Calculated properties

Calculations on a surface Ti atom (bonded to 5 N, and to N of the adsorbate; 0.1 Å below the adsorbate-free surface's top heavy atom) beside intact adsorbed HNMe2 on clean TiN(100) (coverage 0.86 per nm²) with RPBE ΔSCF on r2SCAN+rVV10 geometries (remark: its lab check passed, but had no case like this) yield a core-level Ti 2p3/2 binding-energy shift (relative to the substrate's own line) of 0.13 eV.
With r2SCAN ΔSCF on r2SCAN+rVV10 geometries, we obtain for a surface Ti atom (bonded to 8 Si, and to F of the adsorbate; 0.1 Å above the adsorbate-free surface's top heavy atom; one of 3 alike) beside reacted SF6 (split into F3S (on Si) and 3 × F (on Ti)) on clean C54-TiSi2(001) (coverage 0.64 per nm²) (remark: its lab check passed, but had no case like this; the thin slab distorts; the surface is metastable, as it has a lower form; other products may be lower) a core-level Ti 2p3/2 binding-energy shift (relative to the substrate's own line) of 1.11 eV, an initial-state part of the Ti 2p3/2 shift (relative to the substrate's own line) of 1.30 eV and a final-state (screening) part of the Ti 2p3/2 shift (relative to the substrate's own line) of -0.19 eV.